Computed values

Formula & Symmetry & Case & Theory & Remark & Result \\
\hline
copper diselenide(010) slab & No. 58 & 15.3 Å thin film & PBE & - & workfunction 4.9 eV \\
TaNbN2 & Imm2 & - & r2SCAN & doubtful: it includes the strain energy of another functional's geometry & formation energy per atom -1.2 eV per atom \\
InGaAl2O6 & R3 & - & HSE06@PBE & - & calculated maximum bandgap in the neighbourhood of the Fermi energy 4.948 eV; calculated HOMO-LUMO gap 4.948 eV \\
WMo3SeTe7 & P3m1 & neutral Te vacancy (site 7 of 7), 36-atom cell & PBE & - & calculated maximum bandgap in the neighbourhood of the Fermi energy 0.402 eV; calculated HOMO-LUMO gap 0.402 eV \\